At the PBEsol on HSE06 geometries level, Mg-site Re in B1 MgO (charge +1, spin 1, about D4h symmetry, nucleus: Re with 6 O at 2.06 to 2.13 Å, part of the defect and with the most spin) (remark: transition-metal guests' couplings missed their lab check; the orbital term is left out, and may be large) shows an anisotropic ¹⁸⁷Re hyperfine constant b (A∥ = a + 2b) of 115 MHz. At the r2SCAN on HSE06 geometries level, Si-site Re in quartz (SiO2) in P3221 (charge 0, spin 1/2, about C2 symmetry, nucleus: Re with 4 O at 1.86 to 1.89 Å, part of the defect and with the most spin) (remark: transition-metal guests' couplings missed their lab check; the orbital term is left out, and may be large) shows an anisotropic ¹⁸⁷Re hyperfine constant b (A∥ = a + 2b) of -201 MHz.